| formula | symmetry | system | theory | remark | work function [eV] |
|---|---|---|---|---|---|
| MnIr5 | Cmmm | (010) surface, 11.4 Å film | DFT (r2SCAN) | doubtful | 5.31 |
| SnPtGe(110) surface | F4̄3m | 8.8 Å film | WC | doubtful | 4.56 |
| ordered Rb₀.₅K₀.₅PtO₂(010) surface | Amm2 | 11.8 Å film | DFT-PBEsol | doubtful | 3.71 |
| CrB-type YGe(110) surface | - | 11.8 Å film | hybrid DFT (HSE06) | - | 2.31 |
| Sc₂IrAg(110) surface | Fm3̄m | 4.6 Å film | hybrid DFT (HSE06) | - | 3.40 |
| Mg₅PdCu₄(110) surface | P4/mmm | 6.6 Å film | r²SCAN+SOC | - | 4.04 |
| ZrIrCoZn(110) surface | F4̄3m | 4.3 Å film | MS-PBEl | - | 3.85 |
| NbCoP(100) surface | Pnma | 6.1 Å film | hybrid DFT (HSE06) | - | 4.65 |
| Ir₂Si(100) surface | Pnma | 7.9 Å film | DFT (LDA) | - | 5.07 |
| TaWS2Se2 | - | Sb substituting for Se (next to 1 Ta and 2 W) in a sheet, 1 in 12 | r²SCAN+SOC | doubtful | 5.76 |
| Mg₃Zn₂In(110) surface | P4/mmm | 4.6 Å film | DFT-PBEsol | - | 3.94 |
| AuBi | - | (110) surface slab, about 10 Å thick | DFT-PBEsol | - | 4.54 |
| MgY₄Zn₂Al(101̄0) surface | R3̄m | 4.4 Å film | DFT (r2SCAN) | - | 3.26 |
| TiAuAl | - | (11-20) film, about 9 Å thick | DFT (LDA) | - | 4.82 |
| BaMnPF(100) surface | P4/nmm | 7.9 Å film | r²SCAN+rVV10 | - | 2.90 |
| Pd₆SnTe₂(100) surface | I4mm | 6.0 Å film | DFT-PBEsol | - | 4.70 |
| Th₂Ge(101) surface | I4/mcm | 6.9 Å film | r²SCAN+rVV10 | - | 3.00 |
| MnCoGe | Pnma | (010) surface, 7.4 Å film | DFT-PBEsol | - | 4.69 |
| PtPdTe4 | - | (110) film, about 12 Å thick (on the ordered crystal's own axes), with Se for the outermost Te | DFT (r2SCAN) | - | 4.89 |
| BaMgAuGa₂(100) surface | Imm2 | 8.9 Å film | hybrid DFT (HSE06) | - | 3.42 |
| La₃As₂S(101̄0) surface | P3̄m1 | 11.1 Å film | r²SCAN+SOC | - | 3.37 |
| VSnSe4 | - | S substituting for Se (next to 2 Sn and 1 V) in a sheet, 6.25% S | hybrid DFT (HSE06) | doubtful: this k-mesh is coarse for a metal | 6.19 |
| WTi₂SiC₄(112̄0) surface | P3m1 | 8.1 Å film | SOGGA | - | 4.00 |
| CaMg₅Cu₂(010) surface | Immm | 12.3 Å film | DFT-PBEsol | - | 3.40 |